At the HSE06 ΔSCF on r2SCAN geometries level, Au on Si's site next to interstitial Na in diamond cubic Si [Fd-3m] (charge -2, atom: Au with 4 Si at 2.31 to 2.44 Å and 1 Na at 2.55 Å, part of the defect) (remark: such values missed their lab check, which had only other elements; the reference defect: the ground state's spin is unsure; one k-point can split like atoms by about 0.3 eV; the frozen core may make Au's shifts too large) shows an Au 4f core-level shift with respect to Au_Si in the -1 charge state of -1.20 eV.